Simulation summary

According to PET-MAD-S 1.6 (machine-learned potential), NaLiSi4N6 (Cm) has a transverse sound velocity vt of the polycrystalline aggregate of 6.290 km/s and a θD from the mean sound velocity of 956.0 K.